## monolayer AgLaP2S6 in the CuInP2S6 structure, P down, relaxed from a polar starting geometry
r2SCAN+rVV10 results
remark: not checked against measurements; another form is lower than the polar one
thickness d (outermost atomic plane to outermost atomic plane): 3.36 angstrom
2D sheet polarization normal to the plane (positive toward the top): -2.35 pC/m
electrostatic potential offset of the upper vacuum from the lower vacuum: -0.266 V